Computed values

* a single P adatom on bare TiN(111), ending in Ti: rev-vdW-DF2 distance to the nearest Ti atom (at its lowest site) 2.44 Å, height above the clean surface's outermost atom (at its lowest site) 1.78 Å, Bader charge (at its lowest site) -1.21 e, magnitude of its Hirshfeld spin moment (at its lowest site) 0.00 μB